o-Hf<sub>0.5</sub>Zr<sub>0.5</sub>O<sub>2</sub>(100) on a-SiO<sub>2</sub>, Hf atom (bonded to 6 O at 2.10 to 2.20 Å; 2.1 Å from the defect's centre; 3.6 Å into the orthorhombic Hf0.5Zr0.5O2 from the interface) at an O vacancy (charge 0; 4.5 Å into the orthorhombic Hf0.5Zr0.5O2 from the interface) in a stack by PBEsol ΔSCF on HSE06 geometries (remark: atoms' shifts narrowly missed their lab check; one small model of the interface; the alloy is an ordered stand-in; the frozen core made Hf's shifts 21% too large in test molecules) -> Hf 4f binding-energy shift relative to the defect-free orthorhombic Hf<sub>0.5</sub>Zr<sub>0.5</sub>O<sub>2</sub> mean line -0.16 eV, initial-state contribution to the Hf 4f core-level shift, referenced to the mean line in defect-free orthorhombic Hf<sub>0.5</sub>Zr<sub>0.5</sub>O<sub>2</sub> 0.24 eV, final-state contribution to the Hf 4f core-level shift relative to the average line inside defect-free orthorhombic Hf<sub>0.5</sub>Zr<sub>0.5</sub>O<sub>2</sub> -0.40 eV
a-HfO<sub>2</sub>/a-InGaZnO<sub>4</sub> stack, Hf atom (bonded to 5 O at 1.98 to 2.17 Å and 1 F at 2.72 Å; bonded to the added F; 0.9 Å into the amorphous HfO2 from the interface) at an O vacancy with added F (charge +1; 0.9 Å into the amorphous InGaZnO4 from the interface) in a stack by r²SCAN ΔSCF on HSE06 geometries (remark: atoms' shifts narrowly missed their lab check; one small model of the interface; includes a wider rearrangement of the stack; the frozen core made Hf's shifts 21% too large in test molecules) -> Hf 4f core-level shift relative to the same atom in the defect-free structure -0.30 eV